Calculated properties

Cs2PdI6 in Fm-3m, neutral Cs vacancy, 36-atom cell, from the pure elements by PBE (remark: doubtful: it includes the strain energy of another functional's geometry) -> defect formation energy 3.74 eV
TaNbC2 in P-6m2, neutral Nb vacancy, 32-atom cell, from the pure elements by MACE-MPA-0 (machine-learned potential) -> defect formation energy 4.36 eV